| Formula | System | Method | Remark | per-cell infrared absorption intensity for light polarized normal to the surface [km/mol] |
|---|---|---|---|---|
| (101)-oriented alpha-cristobalite SiO2 with 4.9 Q3 Si-OH surface sites per nm² | band of the bend of OH bonded to Si (the lower in wavenumber of 2 such; one mode per cell) at the reacting site after the step O-H* + SiMe3(NC4H8) → O-SiMe2(NC4H8)* + CH4, 1.6 nm² cell | GGA-PBEsol | not checked against measurements; the product may have lower forms | 10 |